DFT results

stannite Ag2GeSe4Zn by TASK -> computed Eg 0.77 eV
fluorite-type platinum dialuminide [Fm-3m], uniaxial strain ε = -1.2% along [111] by HSE06 -> computed Eg 0.00 eV [measured: unstrained PtAl2 (Fm-3m): band gap = 0 eV (a metal, no gap)]
trigonal HfNbPtSe6 [P3m1] by r2SCAN+rVV10 -> computed Eg 0.00 eV
Pb2STe [R-3m] by r2SCAN -> computed Eg 0.88 eV
tetragonal HfNi3Zr2 [P4/mmm] by LDA -> computed Eg 0.00 eV
Bi2Ti4O11 [C2/m], -1% uniaxial strain along [010] by r2SCAN -> computed Eg 2.53 eV [measured: unstrained Bi2Ti4O11 (monoclinic, C2/c): optical gap = 3.24 eV (powder, UV-Vis diffuse reflectance)]
SnMoTe4 [P-6m2] by rMS-RPBEl -> computed Eg 0.00 eV
InGa3As4 [Amm2] by r2SCAN0 -> computed Eg 1.77 eV [measured: In0.25Ga0.75As (alloy, F-43m): band gap = 1.18 eV (film, strained on GaAs, optical measurement)]
orthorhombic Mo4TaW3 [Pmmm], +0.75% (100) biaxial strain by r2SCAN -> computed Eg 0.00 eV
trigonal CN2O2Y2 [P-3m1], -3% (0001) biaxial strain by GLLB-SC -> computed Eg 7.34 eV
trigonal CaSr2Te3 [P-3m1] by r2SCAN -> computed Eg 2.07 eV
orthorhombic ordered Ga0.2Sc0.8N [Imm2] by HSE06 -> computed Eg 3.65 eV
trigonal Ag2BaCaP2 [P-3m1] by r2SCAN -> computed Eg 0.26 eV
monoclinic AlGaInN5Sc2 [Cm] by HSE06 -> computed Eg 3.10 eV
V5RuGa2 [P-4m2] by optB86b-vdW -> computed Eg 0.00 eV
tetragonal ordered Mg0.8Zn0.2O [I4/mmm], under 9 GPa pressure by PBEsol -> computed Eg 2.95 eV